Simulation summary

crystal & space group & theory & result \\
\hline
Bi2F7 & P21/m & r2SCAN+rVV10 & ⟨q$_{Bader}$⟩(Bi) 2.47 e; ⟨q$_{Bader}$⟩(F) -0.71 e \\
CuAu-ordered AsGa$_2$P & - & r2SCAN meta-GGA & ⟨q$_{Bader}$⟩(Ga) 0.84 e; ⟨q$_{Bader}$⟩(As) -0.78 e; ⟨q$_{Bader}$⟩(P) -0.90 e \\
Na$_3$Pa$_2$Te$_6$Tl & C2/m, monoclinic & r2SCAN+rVV10 & ⟨q$_{Bader}$⟩(Na) 0.86 e; ⟨q$_{Bader}$⟩(Tl) 0.41 e; ⟨q$_{Bader}$⟩(Pa) 1.90 e; ⟨q$_{Bader}$⟩(Te) -1.13 e \\
AuBa$_2$BiPd$_6$ & R-3, rhombohedral & r2SCAN meta-GGA & ⟨q$_{Bader}$⟩(Ba) 1.32 e; ⟨q$_{Bader}$⟩(Pd) -0.39 e; ⟨q$_{Bader}$⟩(Au) -0.53 e; ⟨q$_{Bader}$⟩(Bi) 0.21 e \\
Ba$_2$Eu$_3$Si$_7$ & P-62m, hexagonal & r2SCAN meta-GGA & ⟨q$_{Bader}$⟩(Ba) 1.17 e; ⟨q$_{Bader}$⟩(Eu) 1.23 e; ⟨q$_{Bader}$⟩(Si) -0.86 e \\
Y8MgS4 & I4/m & r2SCAN+rVV10 & ⟨q$_{Bader}$⟩(Y) 1.05 e; ⟨q$_{Bader}$⟩(Mg) -1.29 e; ⟨q$_{Bader}$⟩(S) -1.78 e \\
Cu$_2$Ga$_2$IrPdTi$_2$ & P-4m2, tetragonal & r2SCAN meta-GGA & ⟨q$_{Bader}$⟩(Ti) 1.46 e; ⟨q$_{Bader}$⟩(Ir) -1.67 e; ⟨q$_{Bader}$⟩(Pd) -1.17 e; ⟨q$_{Bader}$⟩(Cu) -0.26 e; ⟨q$_{Bader}$⟩(Ga) 0.22 e \\
La3Zn4Sn2 & C2/m & r2SCAN meta-GGA & ⟨q$_{Bader}$⟩(La) 1.45 e; ⟨q$_{Bader}$⟩(Zn) -0.50 e; ⟨q$_{Bader}$⟩(Sn) -1.18 e \\
Al$_2$Ca$_6$In & Immm, orthorhombic & r2SCAN meta-GGA & ⟨q$_{Bader}$⟩(Ca) 1.19 e; ⟨q$_{Bader}$⟩(In) -2.69 e; ⟨q$_{Bader}$⟩(Al) -2.23 e \\
BaRh2(SeO3)4 & P2/c & r2SCAN meta-GGA & ⟨q$_{Bader}$⟩(Ba) 1.71 e; ⟨q$_{Bader}$⟩(Rh) 1.46 e; ⟨q$_{Bader}$⟩(Se) 2.04 e; ⟨q$_{Bader}$⟩(O) -1.07 e \\
Ag$_3$SnTe$_6$Y$_2$ & C2/m, monoclinic & r2SCAN+rVV10 & ⟨q$_{Bader}$⟩(Ag) 0.25 e; ⟨q$_{Bader}$⟩(Y) 1.84 e; ⟨q$_{Bader}$⟩(Sn) 0.77 e; ⟨q$_{Bader}$⟩(Te) -0.87 e \\
Au$_2$Mg$_3$Zn & P4/mmm, tetragonal & r2SCAN meta-GGA & ⟨q$_{Bader}$⟩(Mg) 1.60 e; ⟨q$_{Bader}$⟩(Au) -1.77 e; ⟨q$_{Bader}$⟩(Zn) -1.24 e \\
Y3MgAl2 & P-3m1 & r2SCAN meta-GGA & ⟨q$_{Bader}$⟩(Y) 1.27 e; ⟨q$_{Bader}$⟩(Mg) 0.55 e; ⟨q$_{Bader}$⟩(Al) -2.18 e \\
SrFe5P3 & Cmcm & r2SCAN meta-GGA & ⟨q$_{Bader}$⟩(Sr) 1.37 e; ⟨q$_{Bader}$⟩(Fe) 0.40 e; ⟨q$_{Bader}$⟩(P) -1.12 e \\
BaNpRb$_2$Te$_4$ & P2/m, monoclinic & r2SCAN+rVV10 & ⟨q$_{Bader}$⟩(Rb) 0.78 e; ⟨q$_{Bader}$⟩(Ba) 1.38 e; ⟨q$_{Bader}$⟩(Np) 1.76 e; ⟨q$_{Bader}$⟩(Te) -1.18 e \\
C$_{17}$H$_{15}$BrOS & P2$_1$, monoclinic & r2SCAN+rVV10 & ⟨q$_{Bader}$⟩(C) 0.02 e; ⟨q$_{Bader}$⟩(H) 0.05 e; ⟨q$_{Bader}$⟩(O) -1.15 e; ⟨q$_{Bader}$⟩(S) 0.10 e; ⟨q$_{Bader}$⟩(Br) -0.09 e \\
fluckite (CaMn(HAsO$_4$)$_2$·2H$_2$O) & - & r2SCAN+U+rVV10 & ⟨q$_{Bader}$⟩(Ca) 1.66 e; ⟨q$_{Bader}$⟩(Mn) 1.60 e; ⟨q$_{Bader}$⟩(H) 0.64 e; ⟨q$_{Bader}$⟩(As) 2.83 e; ⟨q$_{Bader}$⟩(O) -1.27 e \\
C10H9CdNO8 & No. 2 & r2SCAN+rVV10 & ⟨q$_{Bader}$⟩(N) -1.33 e; ⟨q$_{Bader}$⟩(H) 0.25 e; ⟨q$_{Bader}$⟩(Cd) 1.41 e; ⟨q$_{Bader}$⟩(C) 0.76 e; ⟨q$_{Bader}$⟩(O) -1.25 e \\
C$_{12}$H$_{13}$CsO$_9$ & P-1, triclinic & r2SCAN+rVV10 & ⟨q$_{Bader}$⟩(Cs) 0.92 e; ⟨q$_{Bader}$⟩(H) 0.28 e; ⟨q$_{Bader}$⟩(C) 0.57 e; ⟨q$_{Bader}$⟩(O) -1.26 e \\
Ge$_2$YZn & I4/mmm, tetragonal & r2SCAN meta-GGA & ⟨q$_{Bader}$⟩(Y) 1.63 e; ⟨q$_{Bader}$⟩(Zn) 0.04 e; ⟨q$_{Bader}$⟩(Ge) -0.84 e \\
Pd$_4$Sn$_4$Y$_3$ & Immm, orthorhombic & r2SCAN meta-GGA & ⟨q$_{Bader}$⟩(Y) 1.69 e; ⟨q$_{Bader}$⟩(Pd) -0.91 e; ⟨q$_{Bader}$⟩(Sn) -0.36 e \\
B$_4$O$_8$U & C2/c, monoclinic & r2SCAN+U & ⟨q$_{Bader}$⟩(U) 2.74 e; ⟨q$_{Bader}$⟩(B) 2.44 e; ⟨q$_{Bader}$⟩(O) -1.56 e \\
Cu$_2$Pd$_6$Si & P4$_2$/mnm, tetragonal & r2SCAN meta-GGA & ⟨q$_{Bader}$⟩(Pd) -0.27 e; ⟨q$_{Bader}$⟩(Cu) 0.29 e; ⟨q$_{Bader}$⟩(Si) 1.03 e \\
iron mercury thiocyanate (HgFe(SCN)$_4$) & I-4, tetragonal & r2SCAN meta-GGA & ⟨q$_{Bader}$⟩(Hg) 0.63 e; ⟨q$_{Bader}$⟩(Fe) 1.52 e; ⟨q$_{Bader}$⟩(C) 0.58 e; ⟨q$_{Bader}$⟩(N) -1.43 e; ⟨q$_{Bader}$⟩(S) 0.30 e \\